Simulation summary

compound	space group	method	remark	result
tetragonal Mg2PtPd	P4/mmm	MACE-MPA-0 (machine-learned potential)	doubtful: it relaxed to a cell whose proportions differ from the given one's by over 8%	shear modulus (Hill average) 26.18 GPa; Young's modulus (Hill average) 72.24 GPa; elastic constant C11 105.5 GPa; elastic constant C12 97.78 GPa; elastic constant C13 96.01 GPa; elastic constant C33 109.2 GPa
rhombohedral CdAl4N4Te	R3m	PET-OMAD-S (machine-learned potential)	-	shear modulus (Hill average) 23.65 GPa; Young's modulus (Hill average) 65.01 GPa; elastic constant C11 252.6 GPa; elastic constant C12 111.6 GPa; elastic constant C13 12.84 GPa; elastic constant C33 109.1 GPa
BaTiN2	P4/nmm	WC	-	shear modulus (Hill average) 50.32 GPa; Young's modulus (Hill average) 131.8 GPa; elastic constant C11 198.8 GPa; elastic constant C12 143.1 GPa; elastic constant C13 65.20 GPa
rhombohedral CsKPtH2	R3m	SevenNet-l3i5 (machine-learned potential)	-	shear modulus (Hill average) 4.77 GPa; Young's modulus (Hill average) 12.84 GPa; elastic constant C11 16.81 GPa; elastic constant C12 9.05 GPa; elastic constant C13 11.34 GPa; elastic constant C33 38.71 GPa